Simulation summary

We ran r²SCAN on HgTiO3 [R3c] and found that its bulk modulus B_0 is 154 GPa.
When Na₂CuVO₄ [Pmn2₁, orthorhombic] is calculated with r²SCAN, the E_form is -2.0 eV/atom.
We ran the study of doping limits (r²SCAN, against HSE06's band edges) on LiCu₂SbO₄ [C2/c, monoclinic] and found that its VBM-referenced Fermi energy at the hole-doping limit is -0.13 eV and its upper limit of the Fermi level under n-type doping, measured down from the CBM is -0.15 eV.
When the (041) surface of Pt5Cu2Si [Pbam] is calculated with r²SCAN, the surface energy is 1.6 J m⁻².
When NbIr [Pmma, orthorhombic] is calculated with r²SCAN, the net magnetization is 0.0 μ_B/atom.
When W₄Ga₂C₃ [P6̄m2, hexagonal] is calculated with r²SCAN, the D_calc is 13.51 g/cm^3, the cohesive energy is 6.77 eV/atom and the density of states at the Fermi level is 0.237 per eV per atom.
We ran r²SCAN on Pt₁₅MoS₁₆ [I4̄, tetragonal] and found that its max. atomic moment is 2.31 μ_B, its magnetic polarization J is 0.00 T and its lowest energy among non-FM spin configurations, referenced to FM is -6 meV per magnetic atom.
When Zr₂Ta₃Hg₂C₄ (0001) [P3̄m1, trigonal] is calculated with r²SCAN, the surface energy is 0.9 J m⁻².
We ran r²SCAN on BeAl₄As₄Te [Imm2, orthorhombic] and found that its atomic volume is 23 Å³/atom.
When the (010) surface of NaBi3O8 [Cmmm] is calculated with r²SCAN+rVV10, the surface energy is 0.6 J m⁻².
When LiCaBiMoO₆ [Pna2₁, orthorhombic] is calculated with HSEsol, the E_form is -2.1 eV/atom.
When Ir₃Si (001) [I4/mcm, tetragonal] is calculated with r²SCAN, the surface energy is 2.8 J m⁻².
When CaPtTe [F4̄3m, cubic] is calculated with r²SCAN, the atomic volume is 24 Å³/atom.
When Ba₇Ca₁₆HgBr₄₈ [Cm, monoclinic] is calculated with r²SCAN0, the calculated E_g is 4.3 eV.
When LiMg₂AlF₈ [P4̄2₁m, tetragonal] is calculated with r²SCAN, the bulk modulus B_0 is 87 GPa.
We ran r²SCAN on K₇Cu₅Au₂₄ [Immm, orthorhombic] and found that its bulk modulus B_0 is 76 GPa.
When CaLaN₃ (201̄) [Cm, monoclinic] is calculated with r²SCAN, the surface energy is 0.9 J m⁻².
When Li₂SiN₂ [I4̄2d, tetragonal] is calculated with HSE, the calculated minimum direct band gap is 5.32 eV.
We ran r²SCAN+U on Ni(NO3)2 [I41/a] and found that its calculated minimum direct band gap is 3.54 eV.
When Cs₂AuH₂ (102̄) [P2₁/m, monoclinic] is calculated with r²SCAN+rVV10, the surface energy is 0.2 J m⁻².
We ran HSE on CaSi₄O₉ [P321, trigonal] and found that its calculated E_g is 6.7 eV.
When MnFe3Al2 [Cmmm] is calculated with r²SCAN, the max. atomic moment is 3.11 μ_B, the magnetic polarization J is 1.57 T, the absolute spin polarisation at the Fermi level is 18 % and the lowest energy among non-FM spin configurations, referenced to FM is 19 meV per magnetic atom.
We ran r²SCAN on Co₂Ni₂BeSi₃ [Pn3̄m, cubic] and found that its bulk modulus B_0 is 224 GPa.
We ran r²SCAN on Co₂FeN₃ [Imm2, orthorhombic] and found that its max. atomic moment is 0.99 μ_B, its magnetic polarization J is 0.32 T and its absolute spin polarisation at the Fermi level is 23 %.
When GdSc₂₂AlTe₁₂S₂₄ [Pmm2, orthorhombic] is calculated with r²SCAN+rVV10, the atomic volume is 25 Å³/atom.
When RbAgTe [P1̄, triclinic] is calculated with r²SCAN+rVV10, the atomic volume is 35 Å³/atom.
We ran r²SCAN on Ti5Ta2Ir2C6 [R-3m] and found that its net magnetization is 0.0 μ_B/atom.
We ran r²SCAN on antiperovskite Ca₃SnO (100) [Pm3̄m, cubic] (remark: may be polar) and found that its surface energy is 1.1 J m⁻².
We ran r²SCAN on CsPd₉Sb₄ [I4/mcm, tetragonal] (NSP calculation) and found that its bulk modulus B_0 is 114 GPa.
When the (302) surface of HgSiI2 [Pmma] is calculated with r²SCAN+rVV10 (remark: perhaps lowered by a distortion), the surface energy is 0.1 J m⁻².
We ran r²SCAN+rVV10 on Cs2ZnBe2Te4 [Ibam] and found that its shear modulus of elasticity is 15 GPa and its Young modulus is 38 GPa.
When Li₂₅Zr₁₂CN₂₃ [Cm, monoclinic] is calculated with r²SCAN, the E_form is -1.2 eV/atom.